DFT results

According to LDA, tetragonal Al$_5$CoPt$_4$ [P4/mmm] has a density of states N(E) averaged over approximately E$_F$ ± 0.2 eV of 0.430 states/eV per atom. According to PBEsol+SOC, tetragonal Al$_4$CuCo$_5$ [P4/mmm] (at 10 GPa) has a density of states N(E) averaged over approximately E$_F$ ± 0.2 eV of 0.716 states/eV per atom and a largest atomic spin magnetic moment of 0.032 μ_B.